Computed values

Crystal  Symmetry  Theory  Result
hexagonal TiBaTe3  P6_3/mmc, hexagonal  r2SCAN+rVV10  N_5d(EF) of Ba in states/(eV·Ba atom) 0.10; N_3d(EF) of Ti in states/(eV·Ti atom) 0.27; N_5s(EF) of Te in states/(eV·Te atom) 0.003; N_5p(EF) of Te in states/(eV·Te atom) 0.53
tetragonal Ga2Ni3Nb  P4/mmm, tetragonal  DFT (r2SCAN)  N_4d(EF) of Nb in states/(eV·Nb atom) 1.16; N_3d(EF) of Ni in states/(eV·Ni atom) 0.67; N_4s(EF) of Ga in states/(eV·Ga atom) 0.050; N_4p(EF) of Ga in states/(eV·Ga atom) 0.25
Hf4N3S  P63/mmc  DFT (r2SCAN)  N_5d(EF) of Hf in states/(eV·Hf atom) 0.55; N_2p(EF) of N in states/(eV·N atom) 0.11; N_3p(EF) of S in states/(eV·S atom) 0.080
orthorhombic Al3PdMg  Pnma, orthorhombic  DFT (r2SCAN)  N_4d(EF) of Pd in states/(eV·Pd atom) 0.13; N_3p(EF) of Al in states/(eV·Al atom) 0.27
cubic Ru7Zr4As6  Im-3m, cubic  DFT (r2SCAN)  N_4d(EF) of Zr in states/(eV·Zr atom) 0.26; N_4d(EF) of Ru in states/(eV·Ru atom) 0.89; N_4s(EF) of As in states/(eV·As atom) 0.010; N_4p(EF) of As in states/(eV·As atom) 0.073
K2LiCrSe4  Fddd  r2SCAN+rVV10  N_3d(EF) of Cr in states/(eV·Cr atom) 0.96; N_4p(EF) of Se in states/(eV·Se atom) 0.30
Y6RhP2Se3  C2/m  DFT (r2SCAN)  N_4d(EF) of Y in states/(eV·Y atom) 0.72; N_4d(EF) of Rh in states/(eV·Rh atom) 0.23; N_3p(EF) of P in states/(eV·P atom) 0.073; N_4p(EF) of Se in states/(eV·Se atom) 0.059
orthorhombic ZnSc2P  Amm2, orthorhombic  DFT (r2SCAN)  N_3d(EF) of Sc in states/(eV·Sc atom) 0.98; N_3d(EF) of Zn in states/(eV·Zn atom) 0.018; N_3p(EF) of P in states/(eV·P atom) 0.051
tetragonal Hf3Mg5  P4/mmm, tetragonal  DFT (r2SCAN)  N_5d(EF) of Hf in states/(eV·Hf atom) 0.94
Ru2NbSn  I4/mmm  DFT (r2SCAN)  N_4d(EF) of Ru in states/(eV·Ru atom) 0.46; N_4d(EF) of Nb in states/(eV·Nb atom) 0.78; N_5s(EF) of Sn in states/(eV·Sn atom) 0.022; N_5p(EF) of Sn in states/(eV·Sn atom) 0.15
rhombohedral RuCd3Na3O8  R-3m, rhombohedral  DFT (r2SCAN)  N_4d(EF) of Cd in states/(eV·Cd atom) 0.034; N_4d(EF) of Ru in states/(eV·Ru atom) 1.39; N_2p(EF) of O in states/(eV·O atom) 0.29
monoclinic Ag8Te2S  C2/m, monoclinic  DFT (r2SCAN)  N_4d(EF) of Ag in states/(eV·Ag atom) 0.055; N_5s(EF) of Te in states/(eV·Te atom) 0.020; N_5p(EF) of Te in states/(eV·Te atom) 0.41; N_3p(EF) of S in states/(eV·S atom) 0.49
MgGa3  I4/mmm  DFT (r2SCAN)  N_4s(EF) of Ga in states/(eV·Ga atom) 0.11; N_4p(EF) of Ga in states/(eV·Ga atom) 0.28
Ba6Se5  C2/m  r2SCAN+rVV10  N_5d(EF) of Ba in states/(eV·Ba atom) 0.60; N_4p(EF) of Se in states/(eV·Se atom) 0.023
orthorhombic Cu10MgY  Pmmm, orthorhombic  DFT (r2SCAN)  N_4d(EF) of Y in states/(eV·Y atom) 0.86; N_3d(EF) of Cu in states/(eV·Cu atom) 0.11
U2Ni3PtSi4  P-4m2  DFT (r2SCAN)  N_6d(EF) of U in states/(eV·U atom) 0.49; N_5f(EF) of U in states/(eV·U atom) 1.22; N_3d(EF) of Ni in states/(eV·Ni atom) 0.49; N_5d(EF) of Pt in states/(eV·Pt atom) 0.39; N_3p(EF) of Si in states/(eV·Si atom) 0.22